We ran rev-vdW-DF2 on CH₃ adsorbate on the Si-terminated (111) surface of CoSi₂ precovered with 3.4 C₂H₅C₅H₄ per nm² (1.49 nm² surface supercell) (remark: the layer has a lower arrangement that the search missed) and found that its Bader net charge Q_ads is -0.63 e, its work function shift upon adsorption is 0.08 eV and its highest harmonic wavenumber of the adsorbate is 3046 cm⁻¹.

We ran rev-vdW-DF2 on Co(CO)₃(NO)(ads) on (Al,Co)-terminated CoAl(110) with C₂H₅(ads) already present at 3.3 nm⁻² (0.91 nm² surface supercell) and found that its Bader net charge Q_ads is -2.24 e, its work function shift upon adsorption is 0.91 eV and its highest harmonic wavenumber of the adsorbate is 2015 cm⁻¹.

We ran r2SCAN+rVV10 on N₂H₄/fluorinated m-ZrO₂(1̄11) (18.0 F nm⁻²) (molecular adsorption, coverage 0.75 nm⁻²) (remark: the surface is metastable, as it has a lower form; a bond of the surface opens) and found that its sum of the net atomic Bader charges over the adsorbate is 0.19 e and its adsorption-induced vacuum level shift is -0.25 eV.

When SiH₂Cl adsorbed on (112)-oriented, Si-terminated tetragonal WSi₂ after predeposition of 14.5 Si atoms per nm² (1.24 nm² surface supercell) is calculated with rev-vdW-DF2 (remark: the surface itself rearranges; the search may have missed a lower arrangement of the layer), the Bader net charge Q_ads is -0.02 e, the work function shift upon adsorption is 0.29 eV and the highest harmonic wavenumber of the adsorbate is 2162 cm⁻¹.

We ran rev-vdW-DF2 on Ru(Me-amd)2(CO)2 adsorbed on Al-terminated RuAl(100) precovered with 1.9 Me-amd per nm² (1.61 nm² cell, Me-amd: N,N'-dimethylacetamidinate) and found that its Bader net charge Q_ads is -2.22 e, its work function shift upon adsorption is -0.09 eV and its highest harmonic wavenumber of the adsorbate is 3046 cm⁻¹.

When HBr adsorbed on hydroxylated α-Al2O3(1-102), with 4.1 terminal OH and 4.1 bridging OH per nm² (coverage 0.82 per nm², intact) is calculated with r2SCAN+rVV10 (remark: at best metastable, as a reacted form is lower in r2SCAN+rVV10), the sum of the net atomic Bader charges over the adsorbate is 0.01 e and the adsorption-induced vacuum level shift is -0.12 eV.

We ran rev-vdW-DF2 on AlI₃ on Al/Ni-terminated NiAl(110) with 3.0 Me-amd nm⁻² preadsorbed (1.64 nm² cell, Me-amd: N,N'-dimethylacetamidinate) (remark: a pose with a barely broken bond is lower; an adsorbed state may be short-lived; it may split as it lands) and found that its Bader net charge Q_ads is -0.33 e, its work function shift upon adsorption is 1.37 eV and its highest harmonic wavenumber of the adsorbate is 365 cm⁻¹.

We ran rev-vdW-DF2 on H atom on Ni-terminated δ-Ni₂Si(100) with axes b < a < c and a precoverage of 19.1 Si atoms nm⁻² (1.05 nm² surface supercell) (remark: the surface itself rearranges; the layer rearranges into a lower form than its reference; an adsorbed state may be short-lived) and found that its Bader net charge Q_ads is -0.62 e, its work function shift upon adsorption is 0.03 eV and its highest harmonic wavenumber of the adsorbate is 2043 cm⁻¹.